DFT results

compound & system & theory & remark & energy relative to 2 perovskite SrHfO3 + 1 rock-salt SrO [meV per formula unit] \\
\hline
Sr$_{3}$Hf$_{2}$O$_{7}$ in the Ruddlesden-Popper structure & relaxed to zero stress & HSE06 on r²SCAN+rVV10 geometries & not checked against measurements & 37.6 \\